| Crystal | Space group | Method | Net magnetic moment [μB/atom] |
|---|---|---|---|
| monoclinic FeVO$_{2}$(OH)$_{2}$ | P2$_{1}$/m, monoclinic | r²SCAN+U | 0.00 |
| tetragonal Nb$_{5}$MoSb$_{2}$ | P4$_{2}$/mcm, tetragonal | r2SCAN meta-GGA | 0.00 |
| Sc2Be3SiC4 | P-3m1 | r2SCAN meta-GGA | 0.00 |
| monoclinic Ta$_{3}$N$_{4}$ | C2/c, monoclinic | r2SCAN meta-GGA | 0.00 |
| hexagonal Mn$_{3}$N | P6$_{3}$22, hexagonal | r2SCAN meta-GGA | 0.00 |
| Zn3MoO6 | P63/mcm | r2SCAN meta-GGA | 0.00 |
| tetragonal MnGa$_{2}$ | P4/mmm, tetragonal | r2SCAN meta-GGA | 0.00 |
| Li2Ru2BAs2 | I4/mmm | r2SCAN meta-GGA | 0.00 |
| rhombohedral Ni$_{2}$Ir$_{2}$S$_{5}$ | R$\bar{3}$m, rhombohedral | r²SCAN+rVV10 | 0.10 |
| trigonal ScMo$_{2}$Re$_{2}$C$_{4}$ | P$\bar{3}$m1, trigonal | r2SCAN meta-GGA | 0.00 |
| orthorhombic AgScMoO$_{5}$ | Pca2$_{1}$, orthorhombic | r2SCAN meta-GGA | 0.00 |
| cubic Cu$_{16}$Be$_{3}$Al$_{2}$ | Fm$\bar{3}$m, cubic | r2SCAN meta-GGA | 0.00 |